Calculated properties

Compound & System & Functional & Remark & Result \\
\hline
amorphous InGaZnO4 of low density (5.24 g/cm³) & In atom (neighbours O at 2.08, 2.10, 2.21, 2.23, 2.29 and 2.63 Å; nearest metal Zn at 2.89 Å), defect-free, quenched sample 1 & HSE06 ΔSCF on r²SCAN geometries & not checked against measurements; a learned potential made the glass & In 3d XPS binding energy shift vs. the mean over In atoms in the defect-free film 0.50 eV \\
cubic indium oxide & O-Si pair (O_{i}–Si_{In}), charge +1, on the In site with 6 O at 2.13 to 2.23 Å, atom: In with 6 O at 2.11 to 2.51 Å, 3.2 Å from the defect & HSE06 ΔSCF on r²SCAN geometries & such values missed their lab check, which had only other elements & In 3d XPS chemical shift vs. the equivalent site in the defect-free crystal 0.48 eV; ΔE_B(In 3d) relative to the perfect-crystal In site average 0.50 eV \\